Relaxed structures from a DFT study of Y on Al's site next to a vacancy of N in AlN (P63mc)

They can include metastable forms and reference structures, such as a clean host or a free molecule. Learned potentials proposed many of the starting structures, and made any amorphous part.

A periodic cell (Al149N149Y, charge +1), relaxed in HSE06:
299
Lattice="15.5237 0 0 -7.7618 13.4439 0 0 0 14.9044" pbc="T T T"
N 2.928 7.279 1.834
N 6.385 7.279 1.834
N 3.102 1.744 1.879
N 6.211 1.744 1.879
N 0.006 1.796 1.896
N 9.307 1.796 1.896
N 12.418 1.796 1.895
N -1.547 4.481 1.897
N 1.592 4.492 1.893
N 7.721 4.492 1.893
N 10.86 4.481 1.897
N -3.105 7.169 1.893
N -0.045 7.175 1.892
N 9.357 7.175 1.892
N -4.653 9.858 1.894
N -1.558 9.858 1.894
N 1.528 9.895 1.894
N 4.656 9.862 1.898
N 7.785 9.895 1.894
N -6.206 12.546 1.893
N -3.105 12.531 1.891
N -0.005 12.546 1.893
N 3.103 12.555 1.897
N 6.21 12.555 1.897
Y 4.656 6.139 2.367
Al 1.538 0.875 2.485
Al 4.656 0.86 2.483
Al 7.775 0.875 2.485
Al 10.868 0.901 2.482
Al 13.969 0.901 2.482
Al 3.071 3.484 2.476
Al 6.242 3.484 2.476
Al 0.001 3.585 2.483
Al 9.312 3.585 2.483
Al 12.418 3.584 2.482
Al -1.571 6.274 2.488
Al 1.488 6.303 2.488
Al 7.825 6.303 2.488
Al 10.884 6.274 2.488
Al -3.105 8.961 2.482
Al -0.009 8.97 2.48
Al 3.071 9.013 2.487
Al 6.242 9.013 2.487
Al 9.321 8.97 2.48
Al -4.659 11.643 2.482
Al -1.552 11.643 2.482
Al 1.547 11.668 2.487
Al 4.656 11.661 2.483
Al 7.766 11.668 2.487
N 1.555 0.9 4.379
N 4.656 0.894 4.378
N 7.757 0.9 4.379
N 10.864 0.902 4.379
N 13.972 0.902 4.379
N 0.01 3.59 4.377
N 3.122 3.591 4.362
N 6.19 3.591 4.362
N 9.303 3.59 4.377
N 12.418 3.587 4.379
N -1.554 6.273 4.384
N 1.553 6.28 4.383
N 7.76 6.28 4.383
N 10.867 6.273 4.384
N -3.105 8.961 4.38
N 0 8.963 4.38
N 3.102 8.968 4.387
N 6.211 8.968 4.387
N 9.313 8.963 4.381
N -4.658 11.652 4.379
N -1.552 11.652 4.379
N 1.551 11.659 4.384
N 4.656 11.655 4.381
N 7.762 11.659 4.384
N 4.656 6.271 4.551
Al 0 1.795 4.968
Al 3.107 1.783 4.975
Al 6.206 1.783 4.975
Al 9.313 1.795 4.968
Al 12.418 1.795 4.967
Al -1.553 4.482 4.968
Al 1.554 4.49 4.971
Al 4.656 4.467 5.044
Al 7.759 4.49 4.971
Al 10.866 4.482 4.968
Al -3.105 7.171 4.972
Al -0.007 7.175 4.975
Al 3.09 7.188 5.017
Al 6.223 7.188 5.017
Al 9.32 7.175 4.975
Al -4.657 9.858 4.967
Al -1.554 9.858 4.967
Al 1.548 9.866 4.973
Al 4.656 9.864 4.974
Al 7.765 9.866 4.973
Al -6.208 12.547 4.971
Al -3.105 12.54 4.969
Al -0.002 12.547 4.971
Al 3.104 12.552 4.968
Al 6.209 12.552 4.968
N 0.001 1.794 6.863
N 3.104 1.796 6.867
N 6.209 1.796 6.867
N 9.312 1.794 6.863
N 12.418 1.794 6.863
N -1.551 4.48 6.863
N 1.56 4.482 6.869
N 4.656 4.462 6.915
N 7.753 4.482 6.869
N 10.864 4.48 6.863
N -3.105 7.17 6.866
N -0.001 7.169 6.87
N 3.09 7.18 6.905
N 6.223 7.18 6.905
N 9.314 7.169 6.87
N -4.657 9.859 6.863
N -1.553 9.859 6.863
N 1.55 9.862 6.87
N 4.656 9.859 6.874
N 7.762 9.862 6.87
N -6.208 12.55 6.865
N -3.105 12.549 6.864
N -0.002 12.55 6.865
N 3.104 12.551 6.864
N 6.209 12.551 6.864
Al 1.549 0.895 7.452
Al 4.656 0.893 7.454
Al 7.764 0.895 7.452
Al 10.867 0.898 7.45
Al 13.97 0.898 7.45
Al -0.001 3.585 7.451
Al 3.098 3.578 7.482
Al 6.215 3.578 7.482
Al 9.314 3.585 7.451
Al 12.418 3.585 7.45
Al -1.555 6.273 7.452
Al 1.546 6.275 7.471
Al 4.656 6.279 7.455
Al 7.767 6.275 7.471
Al 10.868 6.273 7.452
Al -3.105 8.963 7.451
Al -0.002 8.964 7.453
Al 3.101 8.972 7.47
Al 6.212 8.972 7.47
Al 9.315 8.964 7.453
Al -4.658 11.65 7.451
Al -1.553 11.65 7.451
Al 1.552 11.655 7.451
Al 4.656 11.656 7.451
Al 7.761 11.655 7.451
N 1.55 0.895 9.348
N 4.656 0.893 9.349
N 7.762 0.895 9.348
N 10.866 0.897 9.347
N 13.97 0.897 9.347
N -0.002 3.584 9.347
N 9.314 3.584 9.347
N 12.418 3.585 9.347
N -1.554 6.272 9.348
N 10.867 6.272 9.348
N -3.105 8.962 9.347
N -0.002 8.962 9.348
N 9.314 8.962 9.348
N -4.658 11.649 9.347
N -1.553 11.649 9.347
N 1.553 11.653 9.347
N 4.656 11.655 9.347
N 7.76 11.653 9.347
N 3.103 3.582 9.376
N 6.21 3.582 9.376
N 1.551 6.272 9.367
N 4.656 6.271 9.365
N 7.762 6.272 9.367
N 3.104 8.964 9.366
N 6.209 8.964 9.366
Al -0.003 1.791 9.933
Al 3.102 1.781 9.936
Al 6.211 1.781 9.936
Al 9.316 1.791 9.933
Al 12.418 1.793 9.934
Al -1.555 4.48 9.933
Al 1.543 4.479 9.94
Al 7.77 4.479 9.94
Al 10.868 4.48 9.933
Al -3.105 7.17 9.932
Al -0.007 7.172 9.935
Al 3.106 7.17 9.946
Al 6.207 7.17 9.946
Al 9.32 7.172 9.935
Al -4.657 9.857 9.934
Al -1.554 9.857 9.934
Al 1.547 9.862 9.935
Al 4.656 9.867 9.937
Al 7.766 9.862 9.935
Al -6.211 12.544 9.931
Al -3.105 12.54 9.932
Al 0 12.544 9.931
Al 3.104 12.549 9.933
Al 6.209 12.549 9.933
Al 4.656 4.484 9.951
N -0.002 1.791 11.832
N 3.103 1.778 11.832
N 6.21 1.778 11.832
N 9.315 1.791 11.832
N 12.418 1.792 11.832
N -1.554 4.479 11.832
N 1.545 4.476 11.835
N 7.768 4.476 11.835
N 10.867 4.479 11.832
N -3.105 7.169 11.829
N -0.006 7.171 11.83
N 9.318 7.171 11.83
N -4.657 9.856 11.831
N -1.554 9.856 11.831
N 1.547 9.86 11.829
N 4.656 9.866 11.829
N 7.766 9.86 11.829
N -6.21 12.543 11.828
N -3.105 12.539 11.829
N -0.001 12.543 11.828
N 3.104 12.549 11.831
N 6.209 12.549 11.831
N 4.656 4.48 11.876
N 3.11 7.165 11.86
N 6.203 7.165 11.86
Al 1.544 0.885 12.412
Al 4.656 0.881 12.41
Al 7.769 0.885 12.412
Al 10.868 0.895 12.417
Al 13.969 0.895 12.417
Al -0.009 3.58 12.419
Al 3.084 3.565 12.392
Al 6.228 3.565 12.392
Al 9.322 3.58 12.419
Al 12.418 3.583 12.417
Al -1.557 6.272 12.414
Al 1.538 6.27 12.407
Al 4.656 6.277 12.447
Al 7.775 6.27 12.407
Al 10.87 6.272 12.414
Al -3.105 8.96 12.416
Al -0.003 8.963 12.417
Al 3.103 8.977 12.406
Al 6.21 8.977 12.406
Al 9.315 8.963 12.417
Al -4.659 11.645 12.414
Al -1.552 11.645 12.414
Al 1.553 11.652 12.414
Al 4.656 11.657 12.418
Al 7.76 11.652 12.414
N 1.543 0.885 14.31
N 4.656 0.882 14.309
N 7.77 0.885 14.31
N 10.867 0.898 14.316
N 13.97 0.898 14.316
N -0.001 3.582 14.321
N 3.082 3.551 14.303
N 6.231 3.551 14.303
N 9.314 3.582 14.321
N 12.418 3.584 14.317
N -1.558 6.27 14.311
N 1.531 6.264 14.298
N 7.781 6.264 14.298
N 10.871 6.27 14.311
N -3.105 8.959 14.314
N 0.001 8.961 14.316
N 3.104 8.984 14.297
N 6.209 8.984 14.297
N 9.312 8.961 14.316
N -4.66 11.646 14.313
N -1.551 11.646 14.313
N 1.554 11.655 14.311
N 4.656 11.658 14.317
N 7.759 11.655 14.311
N 4.656 6.249 14.436
Al 4.656 4.39 14.755
Al -0.004 1.788 14.899
Al 3.096 1.753 14.885
Al 6.217 1.753 14.885
Al 9.316 1.788 14.899
Al 12.418 1.793 14.9
Al -1.556 4.481 14.9
Al 1.544 4.483 14.889
Al 7.769 4.483 14.889
Al 10.869 4.481 14.9
Al -3.105 7.168 14.9
Al -0.017 7.171 14.898
Al 3.038 7.211 14.871
Al 6.275 7.211 14.871
Al 9.33 7.171 14.898
Al -4.656 9.855 14.901
Al -1.554 9.855 14.901
Al 1.546 9.87 14.902
Al 4.656 9.868 14.899
Al 7.767 9.87 14.902
Al -6.213 12.539 14.899
Al -3.105 12.53 14.898
Al 0.002 12.539 14.899
Al 3.104 12.55 14.901
Al 6.209 12.55 14.901

A periodic cell (Al149N149Y, net moment 1 μB), relaxed in HSE06:
299
Lattice="15.5237 0 0 -7.7618 13.4439 0 0 0 14.9044" pbc="T T T"
Al -0.014 1.808 0.003
Al 6.219 1.804 0.005
Al 9.313 1.793 -0.001
Al 12.411 1.799 0
Al -1.546 4.476 0.005
Al 1.557 4.478 0
Al 4.66 4.48 -0.001
Al 7.757 4.468 0.005
Al 10.878 4.508 0.002
Al 9.269 7.137 0.003
Al -3.002 7.191 0.047
Al 0.024 7.156 0.006
Al 3.11 7.168 0
Al 1.56 9.856 0.006
Al 4.637 9.863 0.003
Al -0.018 12.524 0.003
Al -3.099 12.604 0.003
Al 3.095 12.551 0
Al -1.518 9.76 0.052
N -0.003 1.793 1.9
N 3.105 1.791 1.896
N 6.212 1.794 1.902
N 9.313 1.793 1.896
N 12.416 1.795 1.898
N -1.546 4.476 1.902
N 1.555 4.478 1.898
N 4.66 4.48 1.897
N 7.762 4.479 1.902
N 10.866 4.485 1.898
N -3.089 7.137 1.947
N 0.008 7.165 1.906
N 3.109 7.169 1.898
N 6.211 7.17 1.896
N 9.313 7.168 1.902
N 1.56 9.856 1.902
N 4.655 9.861 1.901
N 7.758 9.858 1.897
N -3.104 12.55 1.902
N -0.003 12.547 1.898
N 3.101 12.549 1.898
N 6.207 12.549 1.896
N -6.211 12.552 1.897
N -1.514 9.863 1.951
N -4.649 9.855 2.052
Al 1.551 0.898 2.485
Al 4.658 0.899 2.489
Al 7.763 0.896 2.483
Al 10.865 0.897 2.484
Al 13.968 0.897 2.483
Al 0.004 3.582 2.488
Al 3.108 3.583 2.483
Al 6.21 3.585 2.489
Al 9.315 3.584 2.483
Al 12.419 3.587 2.485
Al -1.535 6.258 2.512
Al 1.562 6.268 2.488
Al 4.661 6.272 2.483
Al 7.76 6.272 2.489
Al 10.864 6.271 2.499
Al -3.083 8.951 2.507
Al 0.024 8.955 2.514
Al 3.11 8.96 2.488
Al 6.208 8.963 2.485
Al 9.309 8.963 2.513
Al -4.66 11.656 2.513
Al -1.551 11.655 2.5
Al 1.551 11.65 2.485
Al 4.655 11.653 2.483
Al 7.762 11.651 2.482
N 1.551 0.899 4.383
N 4.659 0.9 4.385
N 7.764 0.896 4.381
N 10.865 0.897 4.381
N 13.969 0.897 4.381
N 0.003 3.584 4.384
N 3.107 3.584 4.38
N 6.21 3.585 4.384
N 9.315 3.583 4.381
N 12.419 3.585 4.382
N -1.541 6.265 4.403
N 1.559 6.27 4.384
N 4.659 6.272 4.38
N 7.76 6.27 4.385
N 10.864 6.272 4.397
N -3.084 8.951 4.413
N 0.014 8.956 4.404
N 3.108 8.961 4.384
N 6.206 8.962 4.383
N 9.298 8.954 4.409
N -4.658 11.67 4.409
N -1.553 11.655 4.398
N 1.552 11.651 4.383
N 4.655 11.653 4.381
N 7.761 11.652 4.383
Al -4.654 9.857 4.945
Al -0.002 1.792 4.967
Al 3.105 1.793 4.967
Al 6.212 1.793 4.969
Al 9.314 1.793 4.969
Al 12.417 1.792 4.968
Al -1.55 4.473 4.975
Al 1.556 4.478 4.969
Al 4.658 4.481 4.968
Al 7.763 4.479 4.968
Al 10.866 4.478 4.97
Al -3.099 7.164 4.978
Al 0.011 7.164 4.979
Al 3.109 7.169 4.969
Al 6.209 7.17 4.967
Al 9.309 7.166 4.98
Al -1.544 9.857 4.978
Al 1.561 9.861 4.975
Al 4.657 9.86 4.967
Al 7.756 9.86 4.975
Al 0.003 12.55 4.971
Al 3.104 12.549 4.968
Al 6.207 12.549 4.965
Al -6.213 12.552 4.975
Al -3.104 12.554 4.98
N -0.003 1.793 6.864
N 3.104 1.795 6.863
N 6.212 1.793 6.866
N 9.314 1.793 6.867
N 12.416 1.793 6.866
N -1.553 4.475 6.869
N 1.554 4.479 6.866
N 4.657 4.481 6.865
N 7.763 4.479 6.866
N 10.866 4.476 6.865
N -3.103 7.166 6.878
N 0.007 7.166 6.87
N 3.107 7.17 6.866
N 6.207 7.169 6.863
N 9.311 7.167 6.875
N -4.659 9.86 6.861
N -1.548 9.859 6.878
N 1.558 9.862 6.869
N 4.655 9.861 6.864
N 7.756 9.861 6.872
N 3.103 12.55 6.866
N -6.215 12.552 6.872
N -3.104 12.552 6.875
N 0.004 12.551 6.866
N 6.204 12.551 6.861
Al 1.551 0.902 7.448
Al 4.657 0.902 7.45
Al -1.546 6.268 7.446
Al 7.757 6.271 7.45
Al 10.864 6.268 7.445
Al -3.11 8.965 7.446
Al 0.008 8.96 7.446
Al 6.204 8.961 7.448
Al 9.313 8.965 7.446
Al -4.66 11.651 7.446
Al -1.548 11.656 7.445
Al 7.754 11.656 7.446
Al 7.763 0.897 7.455
Al 10.865 0.897 7.454
Al 13.968 0.898 7.45
Al 0.001 3.583 7.452
Al 3.106 3.585 7.452
Al 6.21 3.585 7.45
Al 9.314 3.584 7.454
Al 12.417 3.583 7.455
Al 1.558 6.27 7.454
Al 4.658 6.273 7.452
Al 3.107 8.962 7.452
Al 1.553 11.654 7.455
Al 4.654 11.653 7.45
N 1.549 0.906 9.342
N 4.656 0.904 9.344
N 13.967 0.9 9.348
N 0.001 3.586 9.348
N 3.106 3.586 9.349
N 6.209 3.585 9.347
N -1.543 6.269 9.339
N 1.558 6.271 9.35
N 4.657 6.272 9.349
N 7.754 6.27 9.344
N 10.864 6.267 9.337
N 0.008 8.957 9.339
N 3.104 8.961 9.348
N 6.199 8.96 9.342
N -1.549 11.656 9.338
N 4.652 11.653 9.348
N 7.75 11.658 9.338
N 7.762 0.895 9.353
N 10.864 0.898 9.352
N 9.315 3.585 9.353
N 12.416 3.587 9.353
N -3.114 8.967 9.359
N 9.308 8.964 9.352
N -4.662 11.656 9.352
N 1.549 11.652 9.353
Al -0.004 1.796 9.933
Al 3.103 1.794 9.934
Al 6.21 1.795 9.934
Al 9.312 1.793 9.94
Al 12.416 1.795 9.938
Al -1.551 4.48 9.933
Al 1.554 4.48 9.935
Al 4.658 4.481 9.935
Al 7.76 4.48 9.934
Al 10.865 4.483 9.941
Al -3.102 7.155 9.898
Al 0.006 7.167 9.928
Al 3.107 7.169 9.936
Al 6.207 7.17 9.934
Al 9.311 7.16 9.915
Al -4.673 9.868 9.939
Al -1.539 9.863 9.899
Al 1.554 9.858 9.933
Al 4.652 9.861 9.933
Al 7.745 9.866 9.915
Al -0.003 12.547 9.942
Al 3.101 12.549 9.938
Al -6.225 12.558 9.915
Al -3.098 12.555 9.916
Al 6.201 12.552 9.935
N -0.01 1.8 11.829
N 3.103 1.792 11.833
N 6.213 1.796 11.829
N 9.31 1.794 11.839
N 12.412 1.798 11.836
N -1.551 4.479 11.83
N 1.554 4.479 11.833
N 4.658 4.48 11.833
N 7.76 4.476 11.829
N 10.866 4.493 11.844
N -3.09 7.143 11.788
N 9.311 7.149 11.805
N 0.007 7.166 11.827
N 3.107 7.17 11.833
N 6.209 7.171 11.833
N -1.524 9.858 11.791
N 1.554 9.858 11.83
N 4.645 9.863 11.829
N 7.726 9.873 11.804
N -0.011 12.541 11.845
N -6.24 12.571 11.803
N -3.089 12.561 11.805
N 3.096 12.55 11.836
N 6.196 12.555 11.832
N -4.687 9.877 11.871
Al -3.069 8.938 12.298
Al 1.541 0.91 12.419
Al 4.662 0.904 12.416
Al 7.757 0.893 12.422
Al 10.862 0.898 12.421
Al 13.965 0.902 12.42
Al -0.001 3.587 12.419
Al 3.106 3.585 12.42
Al 6.211 3.584 12.419
Al 9.314 3.59 12.422
Al 12.418 3.591 12.421
Al -1.541 6.267 12.41
Al 1.558 6.27 12.419
Al 4.658 6.272 12.42
Al 7.758 6.265 12.416
Al 10.875 6.294 12.418
Al 9.241 8.935 12.371
Al 0.01 8.955 12.411
Al 3.102 8.962 12.419
Al 6.191 8.966 12.419
Al -1.567 11.633 12.419
Al 1.547 11.649 12.421
Al -4.67 11.729 12.371
Al 4.648 11.654 12.42
Al 7.75 11.658 12.41
N 9.122 8.857 14.239
N -4.662 11.871 14.238
N 1.529 0.937 14.315
N 4.678 0.933 14.313
N 7.757 0.882 14.322
N 10.862 0.899 14.318
N 13.962 0.904 14.318
N -0.001 3.592 14.317
N 3.108 3.588 14.317
N 6.212 3.583 14.317
N 9.323 3.596 14.322
N 12.419 3.596 14.32
N 7.74 6.237 14.313
N -1.519 6.259 14.31
N 1.565 6.267 14.317
N 4.656 6.269 14.317
N 10.903 6.345 14.33
N 0.029 8.942 14.311
N 3.098 8.96 14.317
N 6.163 8.962 14.315
N -1.597 11.583 14.33
N 1.542 11.646 14.321
N 4.646 11.655 14.318
N 7.755 11.655 14.313
Y -4.499 9.768 14.705
Al 3.103 1.798 14.899
Al 6.204 7.169 14.899
Al 7.711 9.853 14.9
Al -6.23 12.594 14.9
Al 6.201 12.552 14.902

A periodic cell (Al149N149Y, charge -1, net moment 2 μB), relaxed in HSE06:
299
Lattice="15.5237 0 0 -7.7618 13.4439 0 0 0 14.9044" pbc="T T T"
Al -0.015 1.813 0.004
Al 6.223 1.808 0.005
Al 9.319 1.789 0.004
Al 12.419 1.79 0.003
Al -1.562 4.489 0.003
Al 1.544 4.488 0
Al 4.654 4.483 0
Al 7.755 4.461 0.005
Al 10.863 4.465 0.008
Al -0.016 7.179 0.002
Al 3.094 7.173 0
Al 1.54 9.863 0.003
Al 4.631 9.861 0.004
Al 3.107 12.548 0.003
Al 6.212 12.546 -0.001
Al 0.012 12.558 0.008
N -0.004 1.795 1.903
N 3.104 1.795 1.898
N 6.215 1.797 1.905
N 9.318 1.79 1.903
N 12.42 1.789 1.902
N -1.55 4.473 1.902
N 1.551 4.482 1.9
N 4.656 4.481 1.9
N 7.76 4.474 1.905
N 10.862 4.466 1.907
N -3.101 7.127 1.938
N 0 7.17 1.904
N 3.103 7.17 1.9
N 6.206 7.168 1.898
N 9.308 7.161 1.901
N -1.514 9.876 1.938
N 1.56 9.86 1.902
N 4.652 9.86 1.903
N 7.754 9.855 1.9
N 3.108 12.548 1.902
N 6.211 12.546 1.899
N -6.211 12.556 1.9
N -3.101 12.556 1.901
N 0.01 12.558 1.907
N -4.662 9.861 2.093
Al 1.551 0.899 2.485
Al 4.659 0.9 2.486
Al 7.765 0.899 2.49
Al 10.868 0.895 2.487
Al 13.972 0.894 2.485
Al 0 3.584 2.487
Al 3.103 3.586 2.483
Al 6.207 3.586 2.489
Al 9.313 3.58 2.49
Al 12.419 3.583 2.487
Al -1.55 6.263 2.495
Al 1.55 6.274 2.483
Al 4.655 6.274 2.483
Al 7.759 6.27 2.486
Al 10.864 6.264 2.489
Al -3.08 8.948 2.478
Al 0.011 8.965 2.495
Al 3.105 8.962 2.487
Al 6.206 8.961 2.485
Al 9.305 8.955 2.516
Al 7.768 11.647 2.482
Al -4.656 11.662 2.516
Al -1.546 11.658 2.489
Al 1.554 11.651 2.487
Al 4.659 11.651 2.485
N 1.551 0.901 4.384
N 4.659 0.903 4.385
N 7.764 0.899 4.387
N 10.867 0.895 4.386
N 13.971 0.895 4.383
N 0.002 3.583 4.384
N 3.105 3.586 4.382
N 6.207 3.586 4.386
N 9.312 3.581 4.387
N 12.42 3.581 4.385
N -1.541 6.263 4.394
N 1.557 6.271 4.382
N 4.656 6.273 4.382
N 7.756 6.268 4.385
N 10.86 6.267 4.394
N -3.08 8.948 4.4
N 9.292 8.948 4.412
N 0.014 8.958 4.394
N 3.107 8.961 4.384
N 6.204 8.961 4.385
N -4.656 11.677 4.412
N -1.551 11.66 4.394
N 1.556 11.651 4.385
N 4.658 11.651 4.384
N 7.763 11.65 4.385
Al -4.651 9.855 4.923
Al -0.001 1.793 4.968
Al 3.105 1.794 4.967
Al 6.211 1.794 4.97
Al 9.315 1.791 4.973
Al 12.42 1.791 4.97
Al -1.55 4.476 4.971
Al 1.553 4.481 4.968
Al 4.656 4.482 4.969
Al 7.761 4.478 4.97
Al 10.866 4.478 4.969
Al -3.1 7.164 4.964
Al 0.005 7.167 4.97
Al 3.105 7.169 4.968
Al 6.208 7.169 4.967
Al 9.309 7.162 4.978
Al -1.546 9.857 4.964
Al 1.557 9.859 4.971
Al 4.656 9.858 4.968
Al 7.756 9.857 4.977
Al 0.003 12.549 4.969
Al 3.106 12.547 4.97
Al 6.211 12.546 4.967
Al -6.211 12.553 4.977
Al -3.101 12.555 4.978
N -4.658 9.859 6.846
N -0.002 1.793 6.866
N 3.104 1.795 6.864
N 6.211 1.794 6.867
N 9.316 1.791 6.869
N 12.419 1.79 6.868
N -1.552 4.475 6.867
N 1.553 4.48 6.866
N 4.656 4.481 6.867
N 7.761 4.478 6.867
N 10.867 4.474 6.865
N -3.103 7.164 6.866
N 0.005 7.167 6.865
N 3.105 7.169 6.866
N 6.207 7.168 6.864
N 9.311 7.165 6.874
N -1.547 9.86 6.866
N 1.557 9.861 6.867
N 4.655 9.859 6.866
N 7.756 9.86 6.873
N 3.106 12.548 6.868
N 6.206 12.549 6.864
N -6.214 12.551 6.873
N -3.102 12.553 6.874
N 0.006 12.55 6.865
Al -1.55 6.271 7.444
Al 10.868 6.269 7.444
Al -3.11 8.965 7.437
Al 0.003 8.961 7.444
Al 9.32 8.965 7.444
Al -4.657 11.645 7.444
Al -1.548 11.652 7.444
Al 7.758 11.653 7.45
Al 1.552 0.9 7.451
Al 4.657 0.9 7.452
Al 7.763 0.895 7.454
Al 10.867 0.895 7.455
Al 13.971 0.896 7.453
Al 0 3.584 7.453
Al 3.104 3.585 7.454
Al 6.209 3.585 7.453
Al 9.315 3.584 7.454
Al 12.419 3.583 7.454
Al 1.554 6.273 7.454
Al 4.656 6.273 7.454
Al 7.758 6.271 7.452
Al 3.105 8.962 7.453
Al 6.206 8.96 7.451
Al 1.553 11.652 7.454
Al 4.657 11.651 7.453
N 1.551 0.904 9.344
N 4.657 0.904 9.344
N 13.97 0.897 9.35
N 0 3.586 9.349
N 6.208 3.585 9.348
N 12.419 3.584 9.35
N -1.545 6.27 9.336
N 1.555 6.272 9.35
N 7.755 6.269 9.344
N 10.867 6.267 9.334
N -3.112 8.966 9.341
N 0.006 8.957 9.336
N 3.104 8.961 9.349
N 6.202 8.959 9.344
N 9.314 8.963 9.349
N -4.657 11.65 9.349
N -1.547 11.653 9.334
N 1.553 11.651 9.35
N 4.656 11.651 9.35
N 7.755 11.655 9.34
N 7.763 0.896 9.35
N 10.867 0.896 9.352
N 3.104 3.586 9.351
N 9.315 3.584 9.35
N 4.655 6.273 9.351
Al -0.001 1.795 9.937
Al 3.105 1.793 9.938
Al 6.211 1.793 9.936
Al 9.314 1.792 9.939
Al 12.418 1.793 9.939
Al -1.553 4.483 9.935
Al 1.552 4.481 9.939
Al 4.657 4.481 9.938
Al 7.761 4.479 9.936
Al 10.867 4.484 9.94
Al -3.103 7.166 9.913
Al 0 7.17 9.932
Al 3.104 7.17 9.939
Al 6.209 7.169 9.938
Al 9.316 7.16 9.919
Al -1.549 9.858 9.913
Al 1.549 9.858 9.935
Al 4.654 9.858 9.937
Al 7.754 9.861 9.921
Al -0.002 12.545 9.94
Al 3.103 12.547 9.939
Al 6.208 12.548 9.938
Al -6.216 12.552 9.921
Al -3.096 12.551 9.919
Al -4.66 9.86 9.958
N -0.007 1.8 11.831
N 3.104 1.795 11.835
N 6.215 1.797 11.83
N 9.315 1.791 11.835
N 12.417 1.793 11.836
N -1.553 4.479 11.831
N 1.551 4.482 11.836
N 4.656 4.481 11.835
N 7.76 4.474 11.83
N 10.867 4.482 11.835
N -3.092 7.148 11.791
N 9.31 7.141 11.802
N 0.002 7.168 11.828
N 3.103 7.17 11.836
N 6.207 7.169 11.835
N -1.527 9.858 11.791
N 1.554 9.86 11.831
N 4.647 9.86 11.831
N 7.733 9.867 11.806
N -0.001 12.546 11.835
N 3.103 12.548 11.836
N -6.231 12.568 11.806
N -3.082 12.565 11.802
N 6.204 12.55 11.835
N -4.684 9.874 11.875
Al 1.545 0.905 12.423
Al 4.664 0.902 12.421
Al 7.761 0.893 12.423
Al 10.866 0.896 12.422
Al 13.97 0.898 12.422
Al -0.005 3.589 12.422
Al 3.103 3.587 12.424
Al 6.21 3.584 12.423
Al 9.316 3.586 12.423
Al 12.416 3.588 12.422
Al -1.554 6.273 12.416
Al 1.548 6.276 12.423
Al 4.654 6.274 12.424
Al 7.759 6.264 12.421
Al 10.875 6.288 12.431
Al -3.067 8.94 12.435
Al 9.26 8.926 12.386
Al -0.001 8.964 12.416
Al 3.098 8.964 12.422
Al 6.198 8.964 12.423
Al -1.561 11.637 12.431
Al -4.653 11.716 12.386
Al 1.548 11.651 12.422
Al 4.654 11.651 12.422
Al 7.763 11.65 12.413
N 9.096 8.83 14.237
N -4.652 11.905 14.237
N 1.526 0.946 14.318
N 7.771 0.906 14.322
N 10.869 0.894 14.321
N 13.969 0.896 14.32
N 4.679 0.952 14.317
N -0.011 3.599 14.319
N 3.098 3.597 14.32
N 6.204 3.587 14.319
N 9.31 3.572 14.322
N 12.418 3.577 14.321
N 7.724 6.226 14.317
N 10.847 6.233 14.327
N -1.555 6.27 14.313
N 1.542 6.279 14.321
N 4.643 6.273 14.32
N 0.001 8.966 14.313
N 3.087 8.964 14.319
N 6.153 8.96 14.318
N 7.764 11.65 14.316
N -1.527 11.688 14.327
N 1.559 11.655 14.321
N 4.655 11.653 14.32
Y -4.502 9.769 14.746
Al 3.103 1.802 14.899
Al 9.274 7.118 14.896
Al -3.104 7.212 14.899
Al 6.199 7.166 14.899
Al -1.589 9.836 14.899
Al 7.713 9.841 14.899
Al -6.219 12.598 14.899
Al -3.08 12.607 14.896
